{"formula": "LiMnScWO6", "sg": "R3", "xc": "HSE06", "formation energy [eV per atom]": -2.53}
{"formula": "Ag₂HgSiO₄", "sg": "Fmm2", "xc": "r²SCAN+rVV10", "formation energy [eV per atom]": -1.25}
{"formula": "LiSrCo25Ni15Al4B12", "sg": "R3m", "xc": "r2SCAN", "formation energy [eV per atom]": -0.21}
{"formula": "Ba₂NiIrO₆", "sg": "P-6m2", "xc": "r²SCAN+U", "formation energy [eV per atom]": -1.92}
{"formula": "GeSi8", "sg": "I41/amd", "xc": "r2SCAN", "formation energy [eV per atom]": 0.00}
{"formula": "KFe11O17", "sg": "P63/mmc", "xc": "r²SCAN+U", "formation energy [eV per atom]": -1.71}
{"formula": "Be2Si2C3", "sg": "P-4m2", "xc": "r2SCAN", "formation energy [eV per atom]": -0.27}
{"formula": "Ni34PdPt4AuSnGe38B", "sg": "Cm", "xc": "r2SCAN", "formation energy [eV per atom]": -0.25}
{"formula": "Y₂Os₃BeSi₄", "sg": "P-4m2", "xc": "r2SCAN", "formation energy [eV per atom]": -0.66}
{"formula": "Zn₉GeF₂₀", "sg": "C2/m", "xc": "HSE06", "formation energy [eV per atom]": -2.43}
{"formula": "Lu₃Zr₄Pd₄", "sg": "I4/mmm", "xc": "r2SCAN", "formation energy [eV per atom]": -0.58}
{"formula": "NiAl6TiO12", "sg": "R-3", "xc": "r²SCANh", "formation energy [eV per atom]": -3.12}